Q: What does RPBE + dilute-defect thermodynamics give for interstitial Au in AuAl in P21/m (cell with β = 92°) (remark: not checked against measurements)?
A: The E$_{f}$,eff (low T, stoichiometric composition) is 1.70 eV.

Q: What does LC-ωPBE + transition-state theory with a kT/h prefactor give for an N DB with two Si back bonds near the Si$_{3}$N$_{4}$/Al$_{0.25}$Ga$_{0.75}$N interfaces on the polar faces (3.3 Å into the amorphous Si3N4 from interface 1, the metal face, (0001), of Al0.25Ga0.75N against Si3N4, total charge 0, reaction: N• + H2 → N-H + H) (remark: one path at one site in one model; not checked against measurements)?
A: The log10 of the forward rate constant (s⁻¹) from the ZPE-corrected barrier at 125 °C is 10.2, the log10 of the forward rate constant (s⁻¹) from the ZPE-corrected barrier at 400 °C is 11.5, the common logarithm of the zero-point-corrected back-reaction rate in s⁻¹ at 125 °C is 1.0 and the common logarithm of the zero-point-corrected back-reaction rate in s⁻¹ at 400 °C is 6.1.

Q: What does RPBE//r²SCAN+rVV10 give for the removal of one surface atom as SiBr2(g) on Si(111) with top-site H termination (one H per top Si atom) and 2.6 Br per nm² substituted for H (1.15 nm² slab cell) (remark: not checked against measurements; an upper bound)?
A: The energy required for removal at the least strongly held site found, any ligands being taken from the surface is 5.32 eV.

Task: estimate the rev-vdW-DF2 result for *SiI$_{2}$ → *SiI + *I on t-MoSi$_{2}$(112) (tetragonal phase, Si-terminated) (remark: not checked against measurements; a pose with a barely broken bond is lower; the surface itself rearranges).
Answer: reaction energy with each species adsorbed separately -0.32 eV

Q: What does r2SCAN give for Mn substituting for Al at the Σ5 (310)[001] symmetric tilt grain boundary in RuAl with the CsCl structure (1 solute atom per 0.84 nm²) (remark: not checked against measurements)?
A: The segregation energy at the most stable site, relative to a substitutional site in bulk RuAl (negative = favorable segregation) is -0.17 eV.

Q: What does RPBE on rescaled r²SCAN geometries give for a freestanding 1.1-nm-thick (111)-oriented thin film of rhodium in Fm$\bar{3}$m (5-atomic-layer slab, ordered O adsorption on the top side at a coverage of 8 × 10¹⁴ atoms/cm², conduction along [1$\bar{2}$1] at 300 K) (remark: not checked against measurements; functionals differ widely on its moments)?
A: The ballistic conductance per unit width at E − E$_{F}$ = -0.2 eV is 21.5 G₀/nm, the ballistic conductance per unit width at E − E$_{F}$ = -0.1 eV is 23.2 G₀/nm, the ballistic conductance per unit width at E − E$_{F}$ = +0.1 eV is 20.7 G₀/nm and the ballistic conductance per unit width at E − E$_{F}$ = +0.2 eV is 20.4 G₀/nm.

Q: What does rev-vdW-DF2//r²SCAN+rVV10 give for the reaction H2S → SH* + H* (dissociative adsorption) on bare amorphous InGaZnO4 (1.16 nm² cell) (remark: not checked against measurements; one patch of a glass that a learned potential made)?
A: The reactant E$_{ad}$ (negative for exothermic adsorption) is -0.99 eV, the reaction energy ΔE (separated reactants → product) is -1.83 eV and the reaction energy (from the separated reactants to the product, at the best site found) is -2.10 eV.

Task: estimate the harmonic transition-state theory on RPBE//rev-vdW-DF2 result for the surface reaction SiCl$_{3}$CH$_{3}$_ads → CH$_{3}$_ads + SiCl$_{3}$_ads on tetragonal WSi$_{2}$(112), Si termination (remark: only an estimate, as no saddle converged; the reactant is unbound in this method, so this means little).
Answer: log10 of the rate constant of the forward reaction in s⁻¹ at 200 °C -9.5, log10 of the rate constant of the forward reaction in s⁻¹ at 300 °C -5.6 and log10 of the rate constant of the forward reaction in s⁻¹ at 400 °C -2.9

Q: What does r2SCAN give for an In atom (neighbours O at 2.13, 2.13, 2.16, 2.21, 2.21 and 2.42 Å; nearest metal In at 3.16 Å; 4.59 Å from the defect) at an O vacancy (charge +1; the missing O was bonded to 1 In, 1 Ga and 1 Zn; nearest metals Zn at 1.8 Å, In at 1.9 Å, Ga at 2.4 Å, Zn at 3.0 Å and In at 3.3 Å) in amorphous 2:1:2 indium-gallium-zinc oxide (remark: not checked against measurements; a learned potential made the glass; this method's Ga and In couplings were 30 to 70% too small in two measured radicals; the isotropic part lacks core polarization; this form is never the stable one in HSE06)?
A: The a$_{iso}$(¹¹⁵In) is 74.8 MHz, the ¹¹⁵In HFCC (smallest-magnitude principal component) is 72.7 MHz, the second-strongest principal hyperfine coupling to the indium-115 nucleus is 73.1 MHz and the largest-magnitude eigenvalue of the In-115 hyperfine matrix is 78.5 MHz.

Task: estimate the RPBE//r²SCAN+rVV10 result for the reaction Ta(NMe2)5 → C10H29N5Ta* + H* (by C-H scission; Ta(NMe2)5 = pentakis(dimethylamido)tantalum) on bare ruthenium(0001) (in-plane cell area 1.01 nm²) (remark: r2SCAN+rVV10 missed its lab check on barriers).
Answer: activation barrier from the adsorbed state 0.26 eV and E$_{TS}$ − E(separated reactants) 2.72 eV

Task: estimate the BEEF-vdW on rescaled rev-vdW-DF2 geometries result for the CsCl-type RuSi(110) slab with one Ti-for-Ru substitution 2.2 Å below its Ru/Si-terminated surface (remark: the same calculation in rev-vdW-DF2 missed its lab check on pure metals).
Answer: E$_{sub}$ (Ti replacing Ru, solid Ti and Ru as references) 0.49 eV and energy of the impurity at this site relative to the same kind of site 4.2 Å deep (negative means more stable here) -0.55 eV

Q: What does ωB97M-V/SMD//B3LYP-D4 give for the second transition state in the aqueous cleavage of the Si-O bond of Si(OSiH3)(OH)2-OSiH3 (a cluster model of SiO2) by H2PO4⁻ (3 further explicit waters, etchant at 1 mol/L, associative path; at this point: Si-O breaks and H transfer)?
A: The bond order (Wiberg) of the Si–O linkage to the departing fragment is 0.41, the charge of the central Si in Knizia's intrinsic atomic orbital scheme is 1.86 e and the charge of the departing O atom in the intrinsic atomic orbital basis is -0.92 e.

Q: What does transition-state theory on rev-vdW-DF2//r²SCAN+rVV10 give for the reaction O-SiH3* + N2O → O-SiH2(OH)* + N2 (oxidant's insertion; following O-H* + SiH3(NiPr2) → O-SiH3* + HNiPr2; the grafted Si is bonded to one O of the surface) on α-cristobalite SiO2(101) with 4.9 single silanols per nm² (1.63 nm² cell) (remark: not checked against measurements)?
A: The log10(rate/s⁻¹) per free site from the gas at 1 Torr, 100 °C is -18.4, the log10(rate/s⁻¹) per free site from the gas at 1 Torr, 200 °C is -13.8, the log10(rate/s⁻¹) per free site from the gas at 1 Torr, 300 °C is -10.8, the log10(rate/s⁻¹) per free site from the gas at 1 Torr, 400 °C is -8.6, the log k (base 10, s⁻¹) referenced to the adsorbed state, T = 100 °C is -11.9 and the log k (base 10, s⁻¹) referenced to the adsorbed state, T = 200 °C is -6.7.

Q: What does B2GP-PLYP-D3(BJ)//ωB97X-D3(BJ) give for the unimolecular gas-phase decomposition of Mn(OH) to Mn + OH (remark: not checked against measurements)?
A: The bond strength (BDE, 0 K) is 3.21 eV.

Task: estimate the r2SCAN result for an In atom (bonded to 5 O; 3.62 Å from the defect) at an O vacancy (charge 0; the missing O was bonded to 2 In, 1 Ga and 1 Zn; nearest metals Ga at 1.3 Å, In at 2.0 Å, In at 2.4 Å, Zn at 2.5 Å and In at 3.5 Å) in amorphous In-Ga-Zn oxide (In:Ga:Zn = 4:1:1) (remark: not checked against measurements; a learned potential made the glass; with the core hole its sign may differ).
Answer: initial-state chemical shift of the In 1s binding energy from its mean in the defect-free film 0.14 eV and change in the atom's initial-state In 1s binding energy on introducing the defect -0.05 eV

Task: estimate the optB88-vdW//rev-vdW-DF2 result for the Ti(NH)F* + H* → Ti(NH)* + HF* step on the (100) surface of TiN with mixed N/Ti termination (remark: the same calculation in rev-vdW-DF2 missed its lab check; freeing the products takes more than this barrier; a reactant or product has no intact minimum).
Answer: activation energy relative to the separately adsorbed reactants 2.43 eV

Q: What does r2SCAN give for titanium disilicide in Fddd (C54 crystal, b axis shortest and c longest, stretched parallel to [010], all but the axial stress relaxed)?
A: The min. Ti-Si distance at max. stress (neighbors defined at zero strain) is 2.59 angstrom, the longest Ti-Si distance at maximum stress among pairs that are neighbours in the undeformed lattice is 3.19 angstrom, the shortest Si–Si bond length at peak stress among bonds present in the unstrained crystal is 2.61 angstrom and the max. Si-Si interatomic distance at max. stress (zero-strain neighbor list) is 3.16 angstrom.

Q: What does r²SCAN+rVV10 give for polar orthorhombic (Pca21) Hf0.5Zr0.5O2 with La on 6.25% of the cation sites and compensating vacancies on 1.56% of the O sites ((001) film at -2% biaxial strain, one quasi-random Hf15Zr15La2O63 cell)?
A: The volume per cation site is 33.27 Å3, the mean displacement of the anions along the polar axis from the cubic fluorite positions is 0.298 angstrom and the in-plane film stress, averaged over the two in-plane directions (tensile > 0) is -8.9 GPa.

Q: What does r²SCAN-D4//ωB97X-D3(BJ) give for e + FeCl$_{2}$(CO)$_{2}$ → CO + FeCl$_{2}$(CO)+ + 2e (dissociative ionization, gas phase) (remark: not checked against measurements)?
A: The thermochemical threshold E$_{th}$(0 K) is 9.90 eV.

Q: What does r²SCAN+rVV10//rev-vdW-DF2 give for the reaction NH3* + O* → NH2* + OH* on W(110) (remark: not checked against measurements)?
A: The reaction energy with each species adsorbed separately is 0.40 eV.

Task: estimate the r²SCAN-D4//PBE0-D3(BJ) result for the gas-phase reaction Te(iBu)Cl → TeCl + iBu (remark: spin-orbit coupling is treated only roughly).
Answer: enthalpy of bond dissociation at 298 K 198.4 kJ mol⁻¹

Q: What does r2SCAN give for θ-copper dialuminide (remark: not checked against measurements)?
A: The electron-phonon coupling constant λ is 0.405, the λ$_{tr}$ (∥ a) is 0.371, the transport electron-phonon coupling strength λ$_{tr}$ for current along c is 0.404 and the logarithmically averaged phonon energy ħω_log is 21.2 meV.

Task: estimate the transition-state theory on rev-vdW-DF2//r²SCAN+rVV10 result for the reaction Si(nPr)Cl3 → Si(nPr)Cl2* + Cl* (Si(nPr)Cl3 = trichloro(propyl)silane) on bare copper(111) (surface cell area 0.88 nm², p = 10 Pa) (remark: this method missed its lab check on sticking probabilities; the product can fall back, so it assumes a further step that takes 1 s).
Answer: log10 of the net rate per site in s⁻¹ at 150 °C, for this reaction in the absence of competing ones -5.1, log10 of the net rate per site in s⁻¹ at 250 °C, for this reaction in the absence of competing ones -4.3, log10 of the net rate per site in s⁻¹ at 350 °C, for this reaction in the absence of competing ones -4.7 and log10 of the net rate per site in s⁻¹ at 450 °C, for this reaction in the absence of competing ones -5.7

Task: estimate the PBE0-D3(BJ)//ωB97X-D3(BJ) result for the gas-phase ion-pair formation e⁻ + Nb(O)Me2 → Nb(O)Me⁺ + CH3⁻ + e⁻ (remark: not checked against measurements).
Answer: thermochemical threshold E$_{th}$(0 K) 10.31 eV

Q: What does G0W0@PBEsol on r²SCAN+rVV10 geometries give for Ruddlesden-Popper barium orthostannate (remark: not checked against measurements)?
A: The calculated electronic band gap is 4.64 eV.

Q: What does PBEsol on r²SCAN+rVV10 geometries give for a polar o-phase (Pca21) HfO$_{2}$ (001) film with 6 layers of metal ions and vacuum on both sides (polar axis: c, biaxial strain: +3%, adsorbates per 28 Å² cell: 1 OH⁻ (positive face) + 1 H⁺ (negative face)) (remark: not checked against measurements; sensitive to the arrangement of H)?
A: The vacuum-level shift on going from the negatively to the positively polarised face is 0.55 eV.

Task: estimate the transition-state theory on rev-vdW-DF2//r²SCAN+rVV10 result for TiBr4 adsorbed on a-Si$_{3}$N$_{4}$ with an areal density of 4.3 per nm² for NH$_{2}$ and 4.3 per nm² for NH (surface cell area 1.16 nm², p = 10 Pa) (remark: not checked against measurements; includes a surface proton's move; one patch of a glass that a learned potential made; the slab has a lower form).
Answer: log10 of the fractional coverage of physisorbed or chemisorbed intact molecules in equilibrium with the gas at 250 °C, not counting reactions -0.3

Q: What does ωB97M-V//ωB97X-D3(BJ) give for the gas-phase dissociation Mo(SiMe3)F5⁻ (in loosely held pieces) → Mo(SiMe3)F4⁻ + F (remark: not checked against measurements; spin-contaminated; lacks the spin-orbit correction)?
A: The ΔE of dissociation at 0 K is 4.55 eV.

Task: estimate the DD-RSH-CAM result for the Ta interstitial in diamond-cubic germanium (remark: an unsure finite-size correction; a lower state may be missing; spin-orbit coupling matters here, and is left out; less sure for a partly filled d or f shell; a charge may not be stable; this method missed its lab check).
Answer: trap level E$_{t}$ − E$_{v}$ (+1/+2) 0.12 eV and trap depth E$_{c}$ − E$_{t}$ (+1/+2) 0.59 eV

Q: What does r²SCAN+rVV10 give for polar orthorhombic Hf$_{0.5}$Zr$_{0.5}$O$_{2}$ whose cation sites are 12.5% Y and 6.25% Ce, with 3.12% of the O sites vacant to compensate (no applied stress, one SQS realization with cell contents Hf$_{13}$Zr$_{13}$Y$_{4}$Ce$_{2}$O$_{62}$) (remark: the polar phase is strongly distorted; a more distorted form of the stress-free polar phase is lower)?
A: The Born effective charge Z* of Y (average) is 3.99 e, the Born effective charge Z* of Hf (average) is 5.22 e, the Born effective charge Z* of Zr (average) is 5.33 e, the Born effective charge Z* of Ce (average) is 5.35 e and the Born effective charge Z* of O (average) is -2.64 e.

Task: estimate the r²SCAN+rVV10//rev-vdW-DF2 result for splitting of chemisorbed CHCCHCO into adsorbed CCCHCO and a hydrogen adatom on Si-terminated CoSi$_{2}$(111) (remark: the same calculation in rev-vdW-DF2 missed its lab check).
Answer: transition-state energy relative to the adsorbed reactant 1.49 eV and apparent activation energy relative to the gas-phase reactant -2.08 eV

Q: What does r²SCAN+rVV10//rev-vdW-DF2 give for the Si-terminated HfSi(210) slab with HfCl$_{2}$ adsorbed (bulk axes b < c < a) (remark: the same calculation in rev-vdW-DF2 missed its lab check)?
A: The energy of formation from Hf(s), HCl(g) and H$_{2}$(g) is -4.31 eV.